{"formula": "Sn₄SSeTe₂", "sg": "R3m", "case": "on the lattice of Pb4SSeTe2", "xc": "HSE03", "theoretical smallest direct gap [eV]": 0.473}